Computed values

compound	space group	method	remark	energy of mixing from LuScS2Br2 and LuScS2Cl2 in the Pmm2 structure [meV/atom]
ordered LuScS$_2$Br$_{1.5}$Cl$_{0.5}$	Fmm2	r2SCAN	doubtful: it includes the strain energy of another functional's geometry	2.598